## WMoS<sub>2</sub>Te<sub>2</sub> [P2/m, no. 10]
PET-OMAD-S+D3(BJ) (machine-learned potential) results
remark: without LO-TO splitting
ω<sub>max</sub>(Γ): 415 cm-1

## SrRuOsO<sub>6</sub> [P312, no. 149]
GGA-PBEsol results
remark: doubtful; without LO-TO splitting
ω<sub>max</sub>(Γ): 643 cm-1

## Ba<sub>2</sub>CuPoO<sub>6</sub> [Fm-3m, no. 225], neutral Cu antisite on the Po site (CuPo), 40-atom supercell
r²SCAN results
average outward breathing displacement of the defect's nearest neighbours: -0.055 angstrom
maximum displacement of a host atom from its unrelaxed position: 0.138 angstrom

## AuInSn<sub>2</sub>(11-20) surface [R3m, no. 160], thickness t = 6.5 Å
r²SCAN results
nearest-neighbor distance averaged over all atoms: 2.818 angstrom
slab thickness between the outermost nuclei: 5.234 angstrom
minimum nearest-neighbour distance: 2.766 angstrom

## ordered Mg<sub>2</sub>In<sub>2.5</sub>Ga<sub>0.5</sub>(110) surface [P4/mmm, no. 123], thickness t = 9.1 Å
GGA-PBEsol results
surface formation energy: 0.66 J/m2

## PtSTe [Pm, no. 6], substitutional Bi impurity at the Te site (BiTe) (site 1 of 4), 1 of 8 replaced
r2SCAN+D3(BJ) results
electronic density of states near the Fermi level (within about 0.4 eV): 0.236 states/eV per atom

## InSnI<sub>3</sub>(110) surface [C2/m, no. 12], thickness t = 12.9 Å
HSE results
nearest-neighbor distance averaged over all atoms: 3.019 angstrom
slab thickness between the outermost nuclei: 11.96 angstrom
minimum nearest-neighbour distance: 2.890 angstrom

## RhBr<sub>3</sub>, 2D sheet
HSE results
lattice parameter a: 6.344 angstrom
thickness t measured between outermost atomic centres: 2.786 angstrom

## BaPdP [I4<sub>1</sub>md, no. 109]
LDA results
electronic density of states near the Fermi level (within about 0.2 eV): 0.604 states/eV per atom

## BaMnIrAs2 [I-4m2], (100) surface, 3.9 Å film
HSE results
remark: not the ground state; doubtful
spin polarisation of the electronic states near the Fermi level: -11.06 %

## Be2SnPbSb4 [I-4]
HSE results
remark: doubtful: it includes the strain energy of another functional's geometry
heat of formation: 0.01 eV atom⁻¹

## Ti<sub>2</sub>N<sub>2</sub>S(010) surface [Cmc2<sub>1</sub>, no. 36], thickness t = 11.8 Å
r²SCAN results
ionization energy: 5.85 eV

## L10 AuCu [P4/mmm], Li substituting for Au, 1 in 16
r2SCAN+D3(BJ)+SOC results
remark: doubtful: it includes the strain energy of another functional's geometry
substitutional energy: -0.43 eV

## ZrTiAu<sub>2</sub>In<sub>4</sub> [Cmmm, no. 65]
r²SCAN results
ρ: 10.34 g/cm^3
nearest-neighbor distance averaged over all atoms: 2.985 angstrom
Ti–neighbour distance averaged over the 12 closest atoms: 3.025 angstrom
Zr–neighbour distance averaged over the 12 closest atoms: 3.063 angstrom

## Ca<sub>4</sub>Bi<sub>6</sub>O<sub>13</sub> [Amm2, no. 38], neutral O vacancy (VO) (site 1 of 5), 46-atom simulation cell, with respect to the elemental phases
SevenNet-0 (machine-learned potential) results
formation energy E<sub>f</sub>: 2.19 eV

## HfIn<sub>2</sub>(010) surface [Cmmm, no. 65], thickness t = 13.5 Å
HSE results
vacuum work function: 3.85 eV

## Mg<sub>2</sub>HgZnS<sub>4</sub> [I-42m, no. 121]
r²SCAN results
volume: 22.6 A^3/atom

## In8Sn3 [C2/m], (100) surface, 10.2 Å film
HSE results
theoretical bandgap: 0.00 eV

## LiFeSn<sub>2</sub>O<sub>6</sub> [C2/c, no. 15]
GGA-PBEsol results
remark: not the ground state
total magnetic moment per atom: 0.50 Bohr magnetons per atom

## ordered Zr<sub>0.75</sub>Ti<sub>0.25</sub>O<sub>2</sub> [Pm, no. 6]
GGA-PBEsol results
median energy of optical excitations: 7.255 eV

## Ag<sub>2</sub>InGa<sub>2</sub>Sn<sub>3</sub> [C222, no. 21]
HSE results
remark: doubtful: it relaxed to a cell whose proportions differ from the given one's by over 8%
heat of formation: 0.12 eV atom⁻¹

## Sn<sub>3</sub>Te<sub>2</sub>S<sub>2</sub> [P-1, no. 2], substitutional Sb impurity at the Te site (SbTe), 1 of 10 replaced
rev-vdW-DF2 results
electronic density of states near the Fermi level (within about 0.4 eV): 0.371 states/eV per atom

## Ta<sub>6</sub>CrGa [Pm-3, no. 200]
AM05 results
total magnetic moment per atom: 0.10 Bohr magnetons per atom

## RbCo<sub>3</sub>O<sub>6</sub>(010) surface [C2/m, no. 12], thickness t = 8.4 Å
r²SCAN results
ionization energy: 5.75 eV

## Zr<sub>2</sub>CS MAX phase
r²SCAN results
heat of formation: -1.59 eV atom⁻¹

## CsPS<sub>3</sub> [Immm, no. 71], neutral S vacancy (VS) (5-fold site), 40-atom simulation cell, with respect to the elemental phases
PBEsol+D3 results
remark: doubtful: it includes the strain energy of another functional's geometry
formation energy E<sub>f</sub>: 1.15 eV

## LiSnBr3 [R3c], Ge substituting for Sn, 1 in 8
evGW0@r2SCAN results
theoretical maximum gap around the Fermi energy: 4.844 eV
theoretical E<sub>gap</sub> (HOMO-LUMO): 4.844 eV

## La<sub>3</sub>Pd<sub>4</sub> [R-3, no. 148]
HSE results
electronic density of states near the Fermi level (within about 0.4 eV): 0.508 states/eV per atom

## W<sub>3</sub>Ga [Pm-3n, no. 223], substitutional Zn impurity at the Ga site (ZnGa), 1 of 8 replaced
SevenNet-0 (machine-learned potential) results
substitutional energy: 0.60 eV

## Al<sub>6</sub>BP<sub>7</sub> [R3m, no. 160], neutral Al vacancy (VAl) (site 2 of 6), 42-atom simulation cell, with respect to the elemental phases
PET-OMat-S (machine-learned potential) results
formation energy E<sub>f</sub>: 4.69 eV

## Nb(001) surface [Cccm, no. 66], thickness t = 14.4 Å
HSE results
remark: doubtful: it includes the strain energy of another functional's geometry
surface formation energy: 2.20 J/m2
measured: Nb (Im-3m): mean surface energy 2.1 J/m² (high temperature, near melting point)

## ScOBr, neutral Sc antisite on the Br site (ScBr) in a sheet, 24-atom supercell
HSE12 results
theoretical maximum gap around the Fermi energy: 2.817 eV
theoretical E<sub>gap</sub> (HOMO-LUMO): 0.523 eV
net spin magnetic moment per cell: 2 μ_B
largest local magnetic moment (spin contribution): 0.798 μ_B